Calculated properties

We ran DFT-PBEsol on random vacancies on the Si sublattice of VSi2 (vanadium disilicide) [No. 180] (5.8 per 100 lattice sites, i.e. 9% of the Si sublattice, ferromagnetic initialization) and found that its approx. V share of PDOS(EF) is 92 % and its approx. Si share of PDOS(EF) is 8 %.
We ran r2SCAN on PBEsol geometries on tungsten atoms randomly occupying aluminum lattice sites in Al (aluminum) [No. 225] (2.9 defects per 100 lattice sites) and found that its approx. Al share of PDOS(EF) is 75 % and its approx. W share of PDOS(EF) is 26 %.
We ran r2SCAN on PBEsol geometries on chlorine atoms randomly occupying rhodium lattice sites in Rh (rhodium) [No. 225] (2.9 defects per 100 lattice sites) and found that its approx. Rh share of PDOS(EF) is 99 % and its approx. Cl share of PDOS(EF) is 1 %.
When aluminum atoms randomly occupying silicon lattice sites in NiSi (nickel monosilicide) [No. 62] (concentration 24% on the silicon sublattice, 12.0 per 100 sites overall) is calculated with r2SCAN on PBEsol geometries (remark: a cell changed shape, which a film might not allow), the approx. Ni share of PDOS(EF) is 84 %, the approx. Si share of PDOS(EF) is 14 % and the approx. Al share of PDOS(EF) is 3 %.
When amorphous Ru48Ta12C40 (melt-quenched) is calculated with r2SCAN on PBEsol geometries (remark: some light atoms bonded to each other; a learned potential made the glass), the estimated proportion of the projected density of states (PDOS) at EF due to Ru is 83 %, the estimated proportion of the projected density of states (PDOS) at EF due to Ta is 11 % and the estimated proportion of the projected density of states (PDOS) at EF due to C is 6 %.
When cobalt atoms randomly occupying ruthenium lattice sites in Ru (ruthenium) [No. 194] (concentration of 3.1 per 100 lattice sites, magnetic moments initialized parallel) is calculated with DFT-PBEsol, the approx. Ru share of PDOS(EF) is 94 % and the approx. Co share of PDOS(EF) is 6 %.
We ran r2SCAN on PBEsol geometries on zirconium atoms randomly occupying tungsten lattice sites in W (tungsten) [No. 229] (6.0 defects per 100 lattice sites) and found that its approx. W share of PDOS(EF) is 96 % and its approx. Zr share of PDOS(EF) is 4 %.
We ran r2SCAN on PBEsol geometries on randomly placed F atoms on Si sites in TiSi2 [Fddd] (6.2 per 100 lattice sites, or 9% of the Si sites) (remark: many defects may have changed form on relaxing) and found that its approx. Ti share of PDOS(EF) is 81 %, its approx. Si share of PDOS(EF) is 17 % and its approx. F share of PDOS(EF) is 2 %.
When hafnium atoms randomly occupying molybdenum lattice sites in Mo (molybdenum) [No. 229] (3.0 defects per 100 lattice sites) is calculated with r2SCAN on PBEsol geometries, the approx. Mo share of PDOS(EF) is 98 % and the approx. Hf share of PDOS(EF) is 2 %.